Calculated properties

When an O atom (bonded to 3 In and 1 Zn; 3.34 Å from the defect) at an O vacancy (charge +2; the missing O was bonded to 2 In and 2 Zn; nearest metals Zn at 2.3 Å, In at 2.4 Å, In at 2.4 Å, Zn at 2.7 Å and In at 3.8 Å) in indium zinc oxide (amorphous, 5 In per 1 Zn) is calculated with HSE06 on r²SCAN geometries (remark: such values missed their lab check; a learned potential made the glass), the quadrupole coupling C_Q of ¹⁷O is -1.89 MHz.

We ran r²SCAN on cobalt substituting for aluminum in aluminum nitride (AlN) (charge state +2) and found that its displacement of Co from the lattice site is 0.02 Å.

We ran r²SCAN ΔSCF on r²SCAN+rVV10 geometries on a surface F atom (bonded to Hf; 0.5 Å below the adsorbate-free surface's top heavy atom) beside intact adsorbed ClF3 on fluorinated (1̄11) surface of monoclinic HfO₂ with 18.3 F atoms per nm² (0.76 nm⁻² coverage) (remark: its lab check passed, but had no case like this; the surface is metastable, as it has a lower form; partly dissociated, with a bond stretched by over 18%; a bond of the surface opens) and found that its core-level F 1s binding energy (from the vacuum level of the adsorbate-free surface, calibrated to one measured line) is 691.17 eV.

We ran HSE on silver at a substitutional site in germanium (Ge) (at the measured lattice, charge -2, spin 1/2, about Cs symmetry, nucleus: Ge with 4 Ge at 2.45 to 2.46 Å, 4.01 Å from the atom with the most spin, mean of 2 alike) (remark: probably depends on the cell's size; sensitive to the k-mesh; the isotropic part lacks core polarization) and found that its principal ⁷³Ge hyperfine value (smallest in size) is -7.92 MHz, its principal ⁷³Ge hyperfine value (middle in size) is -8.18 MHz and its principal ⁷³Ge hyperfine value (largest in size) is -14.0 MHz.